Compound	Space group	Case	Method	E_surf [J/m^2]
Sr₄BiPO(1 0 0)	I4mm	outermost layer Sr₄BiPO, subsurface Sr₄BiPO	r²SCAN+rVV10	0.84
Fe₆CoSi(1 0 1)	P4/mmm	outermost layer a half-occupied layer of Fe, subsurface 2 Fe and CoSi	r2SCAN	2.61
BaAu₂S₂(0 0 1)	I4₁/amd	outermost layer a half-occupied layer of Au, subsurface BaS₂	r²SCAN+rVV10	0.65
CuMg₂O₃(0 0 1)	C2/m	outermost layer Mg, subsurface O	r2SCAN	1.09
PtGa(1 0 0)	P2₁3	outermost layer PtGa, subsurface PtGa	r2SCAN	1.15
CuAl2-type AgIn₂(1 0 0)	-	outermost layer In, subsurface Ag	r2SCAN	0.65
Sr₃Fe₂O₇(0 0 1)	I4/mmm	outermost layer O, subsurface Sr	r2SCAN	0.64
HfZr₂IrAu₂Al₃(0 1 0)	Amm2	outermost layer Zr, subsurface Au	r2SCAN	1.89
BiGaO₃(1 0 0)	Pcca	outermost layer a half-occupied layer of O, subsurface O and BiGa	r2SCAN	0.71
BaCaZnP₂(0 1 0)	Cmc2₁	outermost layer Ba, subsurface P	r²SCAN+rVV10	0.91
C₈H₈CoN₄O₂S₂(0 1 0)	P2₁/c	outermost layer H, subsurface H and C	r²SCAN+rVV10	0.12
PbSb₂Te₄(101̄4)	R3̄m	outermost layer Te, subsurface Sb	r²SCAN+rVV10	0.39